Computed values

| formula | system | method | entropy change of the reaction at 298 K and 1 bar [J/(mol K)] | ZPE contribution to the enthalpy of reaction [kJ/mol] |
|---|---|---|---|---|
| addition reaction MoO2I2 + H2O → MoO(OH)2I2 in the gas phase | - | ωB97X-D3(BJ) | -147.9 | 7.8 |
| abstraction SiCl4(g) + SiH3(g) → SiCl3(g) + SiH3Cl(g) | - | ωB97X-D3(BJ) | 22.3 | 7.2 |
| gas-phase protolysis Rh(C2H4)2Cp + HCOOH → Rh(C2H4)2(HCOO) + CpH | - | ωB97X-D3(BJ) | 5.6 | -4.7 |
| the gas-phase ligand exchange SiCl4 + AlH(CH3)2 → SiHCl3 + Al(CH3)2Cl | - | ωB97X-D3(BJ) | 15.0 | 6.2 |
| gas-phase CH3CH2I activation by W(CO)5 through oxidative addition to yield W(C2H5)I(CO)5 | - | ωB97X-D3(BJ) | -168.0 | 2.6 |
| the gas-phase abstraction ScCl3 + CH3 → ScCl2 + CH3Cl | - | ωB97X-D3(BJ) | -3.3 | 17.4 |
| reaction of AlH(CH3)2 with SiHCl3 to form Al(SiCl3)(CH3)2 and H2 in the gas phase | - | ωB97X-D3(BJ) | -35.4 | -10.8 |
| gas-phase protolytic ligand exchange between AlF3 and (CH3)2NNH2 forming Al(CH3N(CH3)NH)F2 and HF | - | ωB97X-D3(BJ) | -19.9 | -8.8 |
| gas-phase formation of Ga(C2H5)2I and C2H6 from Ga(C2H5)3 and HI by protonolysis | - | ωB97X-D3(BJ) | -0.2 | 16.5 |
| gas-phase reaction NH3 + SiF(OSiH3)3 → HF + Si(NH2)(OSiH3)3 | second reactant: a molecular model of a fluoride; surface modeled: silica | ωB97X-D3(BJ) | 6.2 | -5.2 |
| abstraction HfI4(g) + CH3(g) → HfI3(g) + CH3I(g) | - | ωB97X-D3(BJ) | 27.7 | 16.7 |
| the gas-phase silylation Ga(CH3)3 + Si2H6 → Ga(SiH3)(CH3)2 + SiH3CH3 | - | ωB97X-D3(BJ) | 12.9 | 2.8 |